First-principles data

H3O⁺-assisted cleavage of the Si–N bond by HF in water for the Si(NH2)3-NHCH3 cluster model of SiCN, associative mechanism, 3 additional explicit waters, preformed etchant complex at 1 mol/L | ωB97M-V/C-PCM//B3LYP-D4 (remark: this method missed its lab check) | Gibbs free energy of the third intermediate (adduct) relative to the separated reactants at 25 °C -129.1 kJ/mol | TS4 Gibbs free energy w.r.t. reactants at infinite separation (Si–F bond making, 25 °C) -93.0 kJ/mol | relative Gibbs energy of intermediate 4 (adduct, 25 °C, separated reactants taken as zero) -172.5 kJ/mol | relative free energy ΔG of the Si–N bond-breaking transition state TS5 at 25 °C (separated reactants taken as zero) -134.4 kJ/mol | product-complex free energy at 25 °C, referenced to the free reactants -217.2 kJ/mol
rupture of the Si–N linkage upon OH⁻ attack on SiF3–NHSi(OH)3 (a molecular model of silicon nitride) in aqueous media, explicit solvation by 3 further H2O, 1 mol dm⁻³ etchant, by an associative mechanism | LC-ωPBE-D3(BJ)/SMD//B3LYP-D4 (remark: this method missed its lab check) | Gibbs free energy of the third intermediate (adduct) relative to the separated reactants at 25 °C -82.1 kJ/mol | relative Gibbs energy of TS4 (Si-N bond breaking, 25 °C, separated reactants set to zero) -63.0 kJ/mol | product-complex free energy at 25 °C, referenced to the free reactants -103.7 kJ/mol
the aqueous cleavage of the Si-N bond of SiF3-N(SiH3)2 (a cluster model of silicon nitride) by HF with H3PO4, 3 further explicit waters, etchant at 1 mol/L, its parts already together, associative path | ωB97M-V/SMD//B3LYP-D4 (remark: this method missed its lab check) | Gibbs free energy of the third intermediate (adduct) relative to the separated reactants at 25 °C -24.4 kJ/mol | relative Gibbs energy of TS4 (Si-N bond breaking, 25 °C, separated reactants set to zero) -9.6 kJ/mol | product-complex free energy at 25 °C, referenced to the free reactants -33.8 kJ/mol
aqueous cleavage of the Si-O bond of Si(OSiH3)F2-OSiH3 (a cluster model of SiO2) by water (helped by acetic acid), explicit solvation by 3 further H2O, 1 mol dm⁻³ etchant, by an associative mechanism | ωB97M-V/SMD//B3LYP-D4 (remark: this method missed its lab check) | Gibbs free energy of the third intermediate (adduct) relative to the separated reactants at 25 °C 40.9 kJ/mol | relative Gibbs energy of TS4 (Si-O bond breaking, 25 °C, separated reactants set to zero) 41.2 kJ/mol | product-complex free energy at 25 °C, referenced to the free reactants 30.9 kJ/mol